Calculated properties

| crystal | space group | functional | result |
|---|---|---|---|
| Cd4HgSe5 | R3m | DFT-HSE06 | lowest optical phonon at the zone centre (negative if imaginary) 21.82 cm⁻¹ |
| Ta3GaC | Cmcm | DFT-HSE06 | energy of formation -0.6 eV/atom |
| CdTiTeO6 | #149 | DFT-PBEsol | bulk modulus 123 GPa |
| LaNbO4 (lanthanum niobium oxide) | #13 | DFT-r2SCAN | elastic Debye temperature 434.4 K |